We ran r²SCAN+rVV10 on w-GaN:Lu with Lu at 33.3% of cation sites (ε = +1% (biaxial), (0001) film, Ga32Lu16N48 SQS supercell, collective wurtzite-to-wurtzite inversion via the layered-hexagonal geometry) and found that its mean travel of the anions relative to the cations is 1.120 Å and its effective charge of an anion over its travel is -3.06 e.